First-principles data

crystal	system	method	remark	portion of the band attributable to the stated motion [%]
α-cristobalite SiO2(101) with 4.9 single silanols per nm²	band of the Hf-O stretch of OH bonded to Hf (mixed with the Hf-O stretch of O bonded to Hf and Si; the lower in wavenumber of 2 such; one mode per cell) at the reacting site after the step Hf-O-H* + SiH(NMe2)3 → Hf-O-SiH(NMe2)2* + HNMe2 (earlier: HfCl4 binds at O-H and loses Cl as HCl, then H2O replaces the grafted group's Cl with OH, releasing HCl (three times)), 1.6 nm² cell	r2SCAN+rVV10	the product may have lower forms; less sure, as it couples to atoms that were held	66